First-principles data

- vacant Si site near the interface of SiO2 on 4H-SiC(1-100), 4-fold C-coordinated site in 4H-SiC, 5.6 Å away from interface 2: DFT-HSE06 (remark: one site in one model; a metastable level; the defect moves or rebonds away from this site; this method missed its lab check) vertical level above valence band of 4H-SiC (charge +1 to 0) 2.62 eV, relaxation energy after the vertical transition (charge +1 to 0) 0.54 eV, vertical level above valence band of 4H-SiC (charge 0 to +1) 1.51 eV, relaxation energy after the vertical transition (charge 0 to +1) 0.57 eV, mass-weighted displacement ΔQ between the charge states (+1/0) 2.0 amu^½ Å